Simulation summary

SeSnTe2Zn2 (P3m1, No. 156) was studied in r²SCAN+rVV10 (remark: doubtful: it includes the strain energy of another functional's geometry), where its E_form equals -0.32 eV/atom.

Cl6CoRb2Zn (P-3m1, No. 164) was studied in SevenNet-l3i5 (machine-learned potential), where its E_form equals -1.35 eV/atom.

Y6ScGaN8 (C2/m) was studied in DFT (PBEsol), where its E_form equals -1.63 eV/atom.

Within DFT (PBEsol), In3Al2NP4 (R3m) is found to have an E_form of -0.22 eV/atom.

Within optB88-vdW, Ba2O6PbZr (Fm-3m, No. 225) (remark: doubtful: it includes the strain energy of another functional's geometry) is found to have an E_form of -2.93 eV/atom.

GeO3Sn (Cm, No. 8) was studied in PBEsol+D3(BJ) (remark: doubtful: it includes the strain energy of another functional's geometry), where its E_form equals -1.44 eV/atom.

Within SevenNet-0 (machine-learned potential), Si2Al3 (Immm) (remark: doubtful: it relaxed to a cell whose proportions differ from the given one's by over 8%) is found to have an E_form of 0.14 eV/atom.

Within DFT (PBE), strontium nitride chloride (Sr2NCl) (R-3m, No. 166) is found to have an E_form of -1.44 eV/atom.

S2SeTe3Zn6 (P31m, No. 157) was studied in DFT (PBE), where its E_form equals -0.56 eV/atom.

Within rSCAN, MgO2Zn (P-4m2, No. 115) (remark: doubtful: it includes the strain energy of another functional's geometry) is found to have an E_form of -2.29 eV/atom.

Within r2SCAN meta-GGA, Ge2HfTiO6 (Pmm2) (remark: doubtful: it includes the strain energy of another functional's geometry) is found to have an E_form of -2.42 eV/atom.

Within r2SCAN meta-GGA, BaHfMgO6Zr (I-4, No. 82) is found to have an E_form of -3.41 eV/atom.

As measured, SiO2 (crII) has a formation enthalpy of -910.7 kJ/mol (298.15 K). Within LAK, high quartz (silicon(IV) oxide) is found to have an E_form of -3.06 eV/atom.

Hf2Na2O5 (P4/mmm, No. 123) was studied in r2SCAN meta-GGA (remark: doubtful: it includes the strain energy of another functional's geometry), where its E_form equals -3.06 eV/atom.

Si2TiV (Pmmm, No. 47) was studied in DFT (PBE), where its E_form equals -0.41 eV/atom.

V2Se5 (Pmmn) was studied in LAK (remark: doubtful: it includes the strain energy of another functional's geometry), where its E_form equals -0.26 eV/atom.

O6Pb2SnZr (Cm, No. 8) was studied in DFT (PBEsol), where its E_form equals -2.04 eV/atom.

AuFeOSe (Cmme) was studied in DFT (PBEsol) (remark: doubtful: it includes the strain energy of another functional's geometry), where its E_form equals -0.26 eV/atom.

Co3IrSi4 (Pm, No. 6) was studied in DFT-LDA (remark: doubtful: it includes the strain energy of another functional's geometry), where its E_form equals -0.66 eV/atom.

Within PET-OMAD-S (machine-learned potential), AsCdGeP (R3m, No. 160) is found to have an E_form of 0.10 eV/atom.

PtS4W (C2/m, No. 12) was studied in DFT-LDA (remark: doubtful: it includes the strain energy of another functional's geometry), where its E_form equals -0.56 eV/atom.

Within PET-MAD-S 1.6 (machine-learned potential), BGaP2 (P3m1, No. 156) is found to have an E_form of -0.23 eV/atom.

Within RPBE, Al7MoPt3W (P312, No. 149) (remark: doubtful: it includes the strain energy of another functional's geometry) is found to have an E_form of -0.39 eV/atom.

Within RPBE, Cu5W (R-3c, No. 167) (remark: doubtful: it includes the strain energy of another functional's geometry) is found to have an E_form of 0.38 eV/atom.